Relaxed structures from a DFT study of O on P's site at the P core of the 90° Shockley partial in InP (F-43m)

They can include metastable forms and reference structures, such as a clean host or a free molecule. Learned potentials proposed many of the starting structures, and made any amorphous part.

The defect in the dipole's cell (In288OP287, charge +1), relaxed in r2SCAN:
576
Lattice="20.4103 -20.5032 0.021 22.9027 20.5032 -0.0398 0 0 16.707" pbc="T T T"
P 11.418 -10.671 0.021
In 28.271 -9.826 0.001
P 21.142 -7.261 0.001
P 28.302 -7.27 0.007
In 8.953 -6.365 0.016
In 23.548 -6.399 0.003
In 30.698 -6.435 0.038
P 8.852 -3.81 0.015
In 3.958 -2.98 0.004
In 18.937 -2.984 0.001
P 19.365 -0.45 -0.007
In 1.104 0.425 0.001
In 8.183 0.408 0.034
P 36.874 2.931 -0.012
P 22.071 2.99 -0.009
In 17.376 3.902 -0.004
In 24.486 3.865 -0.01
P 31.885 6.343 0.034
P 17.441 6.446 0.005
P 24.6 6.418 -0.004
In 34.307 7.249 -0.008
In 19.832 7.281 -0.003
In 27.022 7.261 0.001
P 19.842 9.832 0.005
P 27.056 9.821 -0.005
In 15.037 10.623 0.028
In 22.238 10.692 -0.009
In 29.474 10.684 0.007
P 22.181 13.25 -0.016
P 29.441 13.246 -0.015
In 17.39 14.026 -0.008
In 24.588 14.102 -0.022
P 3.528 -0.441 0.063
In 31.868 3.763 0.103
P 15.004 13.173 0.089
In 14.544 0.601 0.196
In 33.181 -3.095 0.28
P 33.925 -0.628 0.897
In 12.053 0.602 1.462
P 35.996 -0.632 1.74
P 12.76 -3.714 1.929
In 12.676 -6.293 2.03
P 30.058 -0.511 2.002
In 25.389 0.439 1.994
In 40.843 0.446 2.035
P 11.423 3.047 2.01
In 6.752 3.892 2.03
In 13.78 3.958 2.041
In 9.06 7.276 2.03
P 20.814 16.641 2.045
In 23.209 17.507 2.043
P 22.833 20.054 2.044
P 17.62 -17.509 2.086
In 20.033 -16.65 2.092
P 19.909 -14.096 2.091
P 27.078 -14.063 2.067
In 15.032 -13.263 2.097
In 22.316 -13.245 2.09
P 15.038 -10.685 2.092
P 22.282 -10.687 2.088
P 29.445 -10.683 2.08
In 31.852 -9.902 2.087
In 10.217 -9.762 2.115
In 17.466 -9.821 2.094
In 24.68 -9.828 2.09
P 31.842 -7.361 2.097
P 17.522 -7.254 2.099
P 24.719 -7.271 2.087
P 10.234 -7.176 2.102
In 19.949 -6.403 2.092
In 27.115 -6.434 2.09
P 27.237 -3.875 2.073
P 5.216 -3.817 2.106
P 20.128 -3.843 2.091
In 36.507 -3.143 2.1
In 22.557 -2.972 2.068
In 29.624 -3.045 2.069
In 7.642 -2.914 2.141
In 15.289 -2.921 2.063
P 15.906 -0.431 2.119
P 22.954 -0.43 2.056
In 4.779 0.427 2.13
In 18.28 0.427 2.11
P 4.388 2.974 2.07
P 18.506 2.984 2.085
P 25.714 2.983 2.061
In 35.549 3.723 2.077
In 28.169 3.807 2.069
In 20.898 3.853 2.087
P 35.509 6.318 2.067
P 21.005 6.411 2.088
P 28.249 6.375 2.078
P 13.829 6.497 2.07
In 30.681 7.233 2.127
In 16.24 7.264 2.091
In 23.406 7.278 2.087
P 16.239 9.811 2.112
P 23.436 9.837 2.084
P 30.709 9.814 2.093
In 18.631 10.663 2.091
In 25.849 10.692 2.084
P 18.579 13.217 2.091
P 25.811 13.254 2.072
In 20.968 14.086 2.074
In 28.228 14.126 2.076
In 34.224 -6.547 2.224
P 33.037 2.88 2.246
P 7.234 -0.375 2.252
P 34.157 -4.009 2.399
In 32.356 0.417 2.646
P 12.318 -0.412 3.854
In 28.839 0.417 4.041
In 37.087 0.429 3.99
In 11.646 -2.88 4.087
P 26.456 -0.445 4.132
P 39.56 -0.44 4.053
In 1.129 0.43 4.149
P 14.914 2.991 4.12
P 36.849 2.97 4.147
P 7.873 3.105 4.141
In 39.29 3.84 4.128
In 10.262 3.939 4.111
P 10.253 6.482 4.12
P 24.42 16.646 4.14
In 19.63 17.523 4.131
P 21.223 -17.522 4.179
In 23.625 -16.665 4.182
P 16.276 -14.105 4.179
P 23.502 -14.11 4.179
In 25.897 -13.257 4.172
In 18.697 -13.247 4.178
P 11.424 -10.678 4.194
P 18.676 -10.686 4.177
P 25.85 -10.703 4.175
In 28.245 -9.88 4.171
In 13.838 -9.763 4.172
In 21.089 -9.833 4.177
P 21.143 -7.273 4.175
P 28.247 -7.336 4.177
P 13.867 -7.178 4.151
In 30.653 -6.59 4.187
In 16.318 -6.359 4.183
In 23.545 -6.406 4.173
In 9.031 -6.236 4.193
P 30.634 -4.067 4.169
P 23.704 -3.85 4.169
P 37.693 -3.905 4.204
P 16.454 -3.796 4.191
P 9.065 -3.63 4.198
In 3.927 -2.993 4.183
In 18.929 -2.966 4.18
In 26.103 -2.988 4.164
P 3.532 -0.45 4.174
P 19.371 -0.432 4.236
In 14.711 0.414 4.193
In 21.8 0.431 4.18
P 29.365 2.934 4.184
P 22.093 2.983 4.166
In 17.306 3.834 4.162
In 24.51 3.849 4.157
P 31.883 6.349 4.242
P 17.402 6.394 4.18
P 24.621 6.411 4.165
In 34.314 7.24 4.162
In 12.649 7.291 4.168
In 19.798 7.252 4.173
In 27.043 7.263 4.169
P 12.636 9.833 4.174
P 19.821 9.809 4.177
P 27.084 9.835 4.165
In 15.047 10.61 4.211
In 22.219 10.677 4.17
In 29.504 10.728 4.173
P 22.168 13.235 4.163
P 29.51 13.31 4.158
In 17.392 14.042 4.188
In 24.573 14.091 4.157
In 31.855 3.773 4.328
P 15.025 13.151 4.264
In 8.356 0.586 4.382
In 32.923 -3.126 4.474
P 32.261 -0.641 5.123
In 10.842 0.592 5.654
P 30.188 -0.645 5.956
P 36.123 -0.502 6.134
In 40.816 0.431 6.145
P 11.428 3.044 6.176
In 20.888 3.84 6.246
In 13.814 3.873 6.227
In 9.061 7.272 6.221
In 23.403 7.264 6.249
In 25.847 10.677 6.25
P 25.802 13.238 6.241
In 20.968 14.094 6.249
In 28.217 14.103 6.239
P 20.81 16.652 6.233
In 23.206 17.519 6.23
P 22.843 20.07 6.193
P 17.598 -17.52 6.261
In 20.018 -16.663 6.266
P 19.9 -14.105 6.27
P 27.078 -14.068 6.274
In 22.309 -13.254 6.268
In 15.076 -13.218 6.268
P 15.056 -10.653 6.257
P 22.274 -10.695 6.268
P 29.446 -10.682 6.261
In 31.847 -9.88 6.29
In 10.219 -9.765 6.28
In 17.483 -9.81 6.265
In 24.671 -9.835 6.259
P 17.537 -7.25 6.258
P 24.706 -7.28 6.265
P 31.843 -7.336 6.295
P 10.234 -7.179 6.278
In 27.104 -6.459 6.265
In 19.961 -6.402 6.264
In 12.674 -6.296 6.263
P 27.201 -3.905 6.272
P 5.196 -3.847 6.261
P 20.139 -3.847 6.264
P 12.748 -3.711 6.268
In 29.586 -3.13 6.269
In 22.568 -2.98 6.276
In 36.501 -3.049 6.278
In 7.61 -2.921 6.264
In 15.256 -2.906 6.297
P 6.989 -0.433 6.316
P 22.967 -0.44 6.268
In 4.619 0.421 6.297
In 18.121 0.434 6.306
In 25.371 0.452 6.252
P 4.378 2.98 6.257
P 18.483 2.979 6.253
P 25.698 2.993 6.259
In 28.141 3.826 6.258
In 35.642 3.848 6.277
In 6.753 3.883 6.257
P 13.823 6.436 6.25
P 20.999 6.4 6.256
P 28.241 6.39 6.269
P 35.56 6.406 6.253
In 16.224 7.246 6.272
In 30.666 7.262 6.307
P 16.235 9.797 6.3
P 23.433 9.824 6.253
P 30.704 9.835 6.27
In 18.629 10.649 6.268
P 18.586 13.203 6.27
In 34.234 -6.534 6.364
P 15.659 -0.367 6.415
P 33.222 2.942 6.428
P 34.183 -3.99 6.471
In 33.85 0.473 6.808
P 10.573 -0.433 8.03
In 29.151 0.378 8.219
In 37.361 0.403 8.167
In 25.892 -13.205 8.346
P 25.869 -10.653 8.349
In 28.27 -9.823 8.341
P 13.897 -7.227 8.327
In 16.337 -6.391 8.349
P 16.492 -3.837 8.344
In 18.938 -2.984 8.348
In 11.272 -2.901 8.259
P 39.741 -0.456 8.28
P 19.366 -0.45 8.344
P 26.659 -0.437 8.276
In 21.766 0.444 8.327
P 29.405 2.928 8.332
P 36.879 2.934 8.345
P 7.932 2.986 8.324
P 22.072 2.991 8.341
P 14.998 3.116 8.335
In 10.291 3.901 8.276
In 17.376 3.901 8.347
In 24.487 3.864 8.338
In 39.295 3.854 8.323
P 24.601 6.418 8.346
P 10.251 6.452 8.305
In 12.643 7.281 8.339
In 19.832 7.281 8.347
In 34.308 7.253 8.345
P 27.056 9.82 8.346
In 22.238 10.692 8.342
P 22.181 13.25 8.337
P 29.441 13.246 8.337
In 24.588 14.102 8.331
P 24.447 16.659 8.314
In 19.607 17.489 8.332
P 21.215 -17.523 8.356
In 23.614 -16.66 8.361
P 16.281 -14.09 8.361
P 23.509 -14.1 8.357
In 18.703 -13.236 8.361
P 11.418 -10.668 8.375
P 18.679 -10.674 8.359
In 13.845 -9.797 8.352
In 21.094 -9.822 8.357
P 21.146 -7.259 8.359
P 28.302 -7.266 8.355
In 8.953 -6.365 8.369
In 23.554 -6.396 8.355
In 30.699 -6.435 8.36
P 30.78 -3.872 8.438
P 37.645 -3.926 8.381
P 8.852 -3.81 8.367
P 23.756 -3.836 8.375
In 3.959 -2.979 8.359
In 26.176 -2.964 8.383
P 3.528 -0.441 8.42
In 1.104 0.425 8.355
In 8.183 0.408 8.389
P 17.441 6.446 8.357
P 31.885 6.352 8.393
In 27.022 7.26 8.351
P 12.625 9.837 8.369
P 19.842 9.832 8.355
In 15.036 10.624 8.388
In 29.474 10.684 8.359
P 15.002 13.175 8.439
In 17.389 14.03 8.354
In 14.543 0.601 8.548
In 31.869 3.774 8.466
In 33.181 -3.077 8.61
P 33.927 -0.617 9.238
In 12.053 0.6 9.817
P 35.991 -0.627 10.092
P 12.757 -3.716 10.281
In 25.378 0.45 10.346
P 17.624 -17.507 10.442
In 20.037 -16.647 10.447
P 19.914 -14.093 10.447
P 27.084 -14.049 10.421
In 22.321 -13.241 10.445
P 15.037 -10.685 10.446
P 22.289 -10.683 10.444
P 29.445 -10.659 10.431
In 17.465 -9.821 10.448
In 24.688 -9.826 10.444
P 24.721 -7.268 10.444
In 19.945 -6.403 10.445
In 27.114 -6.439 10.437
In 12.675 -6.294 10.383
P 20.109 -3.842 10.449
In 22.529 -2.965 10.43
In 15.284 -2.923 10.411
P 30.082 -0.573 10.412
P 22.945 -0.425 10.412
In 40.845 0.448 10.391
P 4.392 2.981 10.423
P 11.424 3.046 10.366
P 18.506 2.984 10.435
P 25.707 2.992 10.416
In 35.553 3.725 10.431
In 28.161 3.817 10.425
In 6.755 3.902 10.385
In 20.897 3.855 10.435
In 13.783 3.952 10.4
P 35.508 6.318 10.421
P 21.006 6.411 10.438
P 28.246 6.383 10.434
P 13.836 6.49 10.437
In 9.065 7.293 10.386
In 16.245 7.262 10.447
In 23.405 7.279 10.436
P 23.438 9.838 10.434
P 30.708 9.818 10.448
In 18.638 10.658 10.445
In 25.85 10.695 10.434
P 18.585 13.212 10.445
P 25.812 13.256 10.424
In 20.972 14.084 10.429
In 28.229 14.127 10.429
P 20.824 16.64 10.411
In 23.216 17.51 10.402
P 22.836 20.057 10.401
In 15.032 -13.263 10.45
In 10.217 -9.762 10.469
In 31.833 -9.834 10.475
P 17.52 -7.254 10.452
P 31.81 -7.259 10.49
P 10.233 -7.176 10.455
P 27.313 -3.886 10.502
P 5.219 -3.816 10.459
In 36.455 -3.134 10.492
In 7.645 -2.913 10.494
P 15.905 -0.435 10.469
In 4.781 0.432 10.484
In 18.278 0.427 10.459
In 30.678 7.238 10.483
P 16.246 9.809 10.467
In 34.229 -6.552 10.57
In 29.729 -3.129 10.632
P 7.234 -0.374 10.607
P 33.039 2.879 10.606
P 34.068 -4.014 10.769
In 32.369 0.417 10.995
P 12.319 -0.414 12.208
In 37.085 0.433 12.341
In 11.646 -2.881 12.441
P 39.556 -0.439 12.407
In 28.815 0.429 12.381
P 21.234 -17.513 12.533
In 23.636 -16.649 12.536
P 16.275 -14.104 12.533
P 23.521 -14.09 12.533
In 18.698 -13.246 12.532
In 25.916 -13.224 12.526
P 11.422 -10.682 12.548
P 18.677 -10.686 12.531
P 25.889 -10.658 12.529
In 13.835 -9.766 12.526
In 21.09 -9.832 12.53
In 28.29 -9.815 12.525
P 21.14 -7.272 12.529
P 13.863 -7.182 12.505
P 28.301 -7.238 12.534
In 16.313 -6.362 12.536
In 23.541 -6.405 12.526
In 9.032 -6.235 12.547
P 16.438 -3.798 12.543
P 23.686 -3.848 12.522
In 3.934 -2.99 12.537
In 18.906 -2.963 12.532
In 26.075 -2.983 12.519
P 3.535 -0.446 12.528
P 26.437 -0.442 12.484
In 1.134 0.437 12.504
In 14.714 0.407 12.547
In 21.787 0.44 12.531
P 29.356 2.936 12.537
P 14.92 2.982 12.473
P 22.086 2.989 12.519
P 36.851 2.971 12.501
P 7.875 3.111 12.494
In 17.31 3.831 12.516
In 39.293 3.841 12.483
In 10.265 3.944 12.464
In 24.5 3.859 12.508
P 17.408 6.391 12.533
P 24.617 6.419 12.518
P 10.255 6.491 12.473
In 19.803 7.248 12.526
In 34.311 7.236 12.517
In 12.647 7.304 12.521
In 27.037 7.276 12.519
P 19.828 9.805 12.53
P 27.082 9.844 12.518
P 12.637 9.854 12.527
In 22.225 10.675 12.524
In 29.504 10.731 12.528
P 22.174 13.233 12.516
P 29.51 13.313 12.512
In 17.397 14.034 12.539
In 24.578 14.092 12.51
P 24.43 16.647 12.494
In 19.621 17.525 12.483
In 30.661 -6.331 12.551
O 30.684 -4.003 12.574
P 37.68 -3.913 12.557
P 9.066 -3.629 12.552
P 19.362 -0.431 12.588
P 31.879 6.347 12.596
In 15.056 10.612 12.563
P 15.025 13.153 12.615
In 8.358 0.591 12.735
In 31.847 3.772 12.681
In 32.764 -3.19 12.808
P 32.236 -0.699 13.448
In 10.844 0.593 14.005
P 30.159 -0.699 14.257
In 29.66 -3.203 14.451
P 36.118 -0.506 14.482
In 40.815 0.432 14.499
P 11.43 3.044 14.528
P 22.843 20.073 14.544
P 17.6 -17.519 14.614
In 20.02 -16.662 14.619
P 19.902 -14.104 14.622
P 27.084 -14.055 14.627
In 22.312 -13.253 14.621
In 15.068 -13.227 14.621
P 15.051 -10.66 14.609
P 22.278 -10.693 14.62
P 29.45 -10.66 14.616
In 10.219 -9.766 14.635
In 17.478 -9.814 14.618
In 24.676 -9.837 14.613
In 31.833 -9.816 14.61
P 17.531 -7.254 14.611
P 24.7 -7.282 14.616
P 10.233 -7.18 14.632
P 31.824 -7.24 14.618
In 27.094 -6.477 14.63
In 19.953 -6.404 14.616
In 12.673 -6.297 14.617
P 27.259 -3.929 14.558
P 5.198 -3.845 14.616
P 20.114 -3.848 14.611
P 12.745 -3.713 14.623
In 36.449 -3.054 14.6
In 22.533 -2.974 14.617
In 7.612 -2.92 14.618
P 22.951 -0.437 14.616
In 4.622 0.426 14.65
In 25.349 0.465 14.598
P 4.383 2.986 14.611
P 18.483 2.979 14.609
P 25.687 3.004 14.608
In 20.888 3.841 14.604
In 28.126 3.848 14.6
In 35.627 3.829 14.629
In 6.756 3.893 14.61
In 13.817 3.868 14.575
P 13.83 6.429 14.59
P 21 6.401 14.613
P 28.235 6.406 14.616
P 35.551 6.39 14.607
In 16.229 7.244 14.623
In 9.067 7.288 14.572
In 23.403 7.266 14.606
P 23.435 9.825 14.61
P 30.703 9.835 14.624
In 18.636 10.644 14.62
In 25.847 10.679 14.606
P 18.591 13.197 14.619
P 25.803 13.239 14.596
In 20.972 14.092 14.6
In 28.218 14.105 14.594
P 20.817 16.651 14.574
In 23.211 17.521 14.578
In 34.249 -6.535 14.725
In 15.252 -2.908 14.655
P 6.99 -0.432 14.668
In 18.119 0.433 14.663
In 30.665 7.263 14.661
P 16.241 9.795 14.65
P 34.11 -3.994 14.793
P 15.659 -0.37 14.771
P 33.206 2.9 14.77
In 33.836 0.425 15.163
P 10.574 -0.432 16.382
In 29.112 0.402 16.543
In 37.353 0.4 16.522
In 11.273 -2.9 16.614
P 39.736 -0.456 16.63
P 26.638 -0.441 16.606
In 10.291 3.901 16.626
P 21.215 -17.523 16.71
In 23.613 -16.661 16.715
P 16.279 -14.092 16.713
P 23.508 -14.101 16.71
In 18.701 -13.237 16.713
In 25.891 -13.206 16.702
P 18.676 -10.676 16.71
P 25.869 -10.655 16.705
In 13.844 -9.799 16.705
In 21.092 -9.824 16.709
P 13.896 -7.229 16.682
In 16.336 -6.392 16.705
P 30.784 -3.872 16.655
P 37.646 -3.93 16.682
P 16.491 -3.838 16.701
P 23.746 -3.839 16.683
In 26.164 -2.973 16.668
In 21.765 0.444 16.686
P 29.395 2.943 16.653
P 7.932 2.986 16.675
P 14.999 3.116 16.687
In 39.29 3.853 16.675
P 10.251 6.452 16.652
In 12.644 7.279 16.666
P 12.628 9.834 16.666
P 24.446 16.659 16.666
In 19.606 17.49 16.661
